Calculated properties

At the PBEsol level, Mg_3 cluster adsorbed on Ru(0001) (most stable cluster geometry obtained, surface reaction not included) (remark: the same calculation in r2SCAN+rVV10 missed its lab check; a much lower form may have been missed; the program warned about an electronic state; the heaped form may be barely stable, or a saddle) shows an Eb = [n E_adatom/slab − E_cluster/slab − (n − 1) E_slab]/n of -0.10 eV, a detachment energy of one atom to an isolated adatom of -0.18 eV, an energy per atom relative to the bulk metal of -0.78 eV and a binding energy per atom relative to free atoms (positive = bound) of 2.50 eV. At the HSE06 level, Y incorporated on the Zr sublattice next to Y incorporated on the Zr sublattice in monoclinic ZrO2 [No. 14] (minimum-energy configuration at every charge state) (remark: the pair may not be bound; not checked against measurements) shows a lowest principal value of the elastic dipole tensor for q = -2, EF = E_VBM (positive = expansive) of 11.4 eV, an intermediate principal value of the elastic dipole tensor (positive = expansive) for charge state -2, Fermi level at the VBM of 18.1 eV and a largest eigenvalue of the defect force-dipole tensor at charge -2, with the Fermi level at the valence band edge (positive when the defect expands the lattice) of 23.7 eV. At the PBEsol with spin–orbit coupling + Landauer transport level, Mo at the Σ5 (210)[001] symmetric tilt grain boundary in bcc W (substituting for W, 1.11 solute atoms per nm²) (remark: the same calculation in r2SCAN missed its lab check on pure metals' clean boundaries; may not be converged) shows an increase in resistance-area product over the clean boundary of 0 fΩ m², a specific resistance of 1.59 fΩ m², a mean electron reflectivity of 55.8 % and a Landauer conductance divided by cross-sectional area of 0.3500 ×10¹⁵ S/m². At the r2SCAN-D4/SMD//B3LYP-D4 level, the oxidative attack of H2O2 on the Si–Ge bond of the SiF3–Ge(SiH3)3 cluster model of SiGe in water (stepwise oxidative pathway, 1 M etchant, 3 added explicit waters) (remark: this method missed its lab check; the change with temperature is unreliable; ωB97M-V's barriers for Ge and SiGe are far above those from measured etch rates) shows a log10 k (Eyring, per bond, k in s⁻¹, 80 °C, 1 M etchant) of 7.3. At the HSE06-D3(BJ)//r2SCAN+rVV10 level, the reaction HfBr3* + F* + HBr(g) → HfBr4* + HF(g) at the added Hf atom (originally bonded to 6 F) on (100) HfF4 with one additional HfF4 unit (periodic surface cell, 1.52 nm² in area) (remark: not checked against measurements; a state may be metastable) shows a ΔE_uptake of the ligand of 0.32 eV. According to HSE06 on r2SCAN geometries, a Ga atom (with a share of the trapped electrons; neighbours O at 1.84, 1.89 and 1.96 Å; nearest metal Zn at 2.52 Å; 1.59 Å from the defect) at an O vacancy holding one H (charge -1; as H on metal; the missing O was bonded to 1 Ga and 2 Zn; nearest metals Zn at 1.4 Å, Ga at 1.6 Å, Zn at 2.3 Å, Zn at 3.2 Å and Zn at 3.3 Å) in non-crystalline Ga-Zn oxide of metal composition Ga:Zn = 1:2 (remark: such values missed their lab check; a learned potential made the glass; metals trap two of the electrons, and in HSE06 such forms are almost never as stable as charge +1) has a C_Q (e²qQ/h) of ⁷¹Ga of -23.2 MHz and an electric field gradient asymmetry parameter of 0.78. At the HISS level, Re incorporated on the Al sublattice in AlN (total magnetic moment 4 μB for q = 0 and 5 μB for q = -1, metastable configuration at q = 0) shows a total mass-weighted distortion ΔQ (0/-1) of 3.28 amu^½ Å and a largest atomic displacement between the 0 and -1 charge states of 0.26 Å. At the HSE06-D3(BJ)//r2SCAN+rVV10 with a ωB97M-V cluster correction level, the reaction O-Ti(OtBu)3* + H2O → O-Ti(OH)(OtBu)2* + tBuOH (co-reactant's ligand exchange; following O-H* + Ti(OtBu)4 → O-Ti(OtBu)3* + tBuOH; the grafted Ti is bonded to one O of the surface) on (101)-oriented alpha-cristobalite SiO2 with a silanol number of 4.9 OH/nm2 (all single silanols) (simulation box cross-sectional area: 1.63 nm2) (remark: not checked against measurements) shows a reactant adsorption energy (negative if bound) of -0.75 eV, a reaction energy after byproduct desorption, relative to the separated reactants of 0.28 eV, a pre-desorption reaction energy E_rxn (vs. separated reactants) of -0.34 eV and a gaseous product desorption energy of 0.62 eV. According to r2SCAN+rVV10, 3.7 H/nm² adsorbed on the initially bare 4H-SiC (11-20) surface (periodic surface cell, 1.07 nm² in area) (remark: this method missed its lab check on level shifts) has a VBM of the upper half of the slab vs. vacuum of -5.38 eV and a LUMO level of the upper half of the slab relative to vacuum of -3.99 eV. According to r2SCAN+rVV10, C2H2 adsorbed on the clean m-HfO2(-111) surface (intact molecule, surface coverage 0.76 nm^-2) has a deformation energy of the substrate of 1.64 eV, a deformation energy of the adsorbate of 2.76 eV, an adsorbate-surface interaction energy E_int at the adsorbed geometry of -5.62 eV, a nonlocal dispersion contribution to the adsorption energy of -0.23 eV, an adsorption-induced change in zero-point energy of 0.14 eV and a top harmonic vibrational wavenumber of the adsorbate of 3094 cm-1. According to RPBE-D3(0) on r2SCAN+rVV10 geometries, one F atom on freestanding N-doped porous graphene (one C₆ ring removed, N substituting for the 6 rim atoms) (transition-state structure for through-plane transport) has a net magnetic moment of 0.99 μ_B. According to rev-vdW-DF2, SiH2Cl adsorbed on Ru/Si-terminated CsCl-type RuSi(110) precovered with 6.2 CO per nm² (slab area 0.97 × 10⁻¹⁴ cm² per cell) has an adsorbate net charge from Bader charge analysis of 0.06 e, a ΔWF on adsorption of 0.01 eV and a top harmonic vibrational frequency of the adsorbed species of 2114 cm-1. At the HISS level, an O self-interstitial in ordered Hf0.5Zr0.5O2 [No. 7] (net magnetization 1 μB (q = +1), 0 μB (q = 0)) (remark: one charge is never the lowest (negative U); this method missed its lab check) shows a (+/0) thermodynamic transition level above the valence band edge of 1.26 eV and a (+/0) thermodynamic transition level below the conduction band edge of 5.24 eV. According to B3LYP-D4/C-PCM, the second activated complex formed when an aqueous H2F3⁻ ion cleaves the silicon–nitrogen bond of the SiCN model compound Si(CH3)(OH)2-NHSiH3 (3 further explicit waters, etchant at 1 mol/L, associative path; at this point: Si-N breaks) has a silicon–nitrogen separation along the bond to the leaving group of 2.440 Å and an unsigned wavenumber of the imaginary mode of 136 cm-1. At the r²SCAN level, P incorporated on the O sublattice in rhombohedral BaTiO3 shows a P–O nearest-neighbour bond length for charge +7 of 1.52 Å, an off-center distance of the P dopant, charge state +7 of 1.09 Å, a P–O nearest-neighbour bond length for charge +5 of 1.54 Å, an off-center distance of the P dopant, charge state +5 of 1.55 Å, a P–O nearest-neighbour bond length for charge +3 of 1.63 Å and an off-center distance of the P dopant, charge state +3 of 1.14 Å. According to LAK on r2SCAN geometries, an O atom (bonded to 2 Ga and 1 Zn at 1.80 to 1.96 Å) in amorphous indium gallium zinc oxide with an atomic ratio of In:Ga:Zn = 2:3:1 (quenched structure 7, no defects) (remark: such values missed their lab check; a learned potential made the glass) has an electric quadrupole coupling constant C_Q of the O-17 nucleus of 4.69 MHz.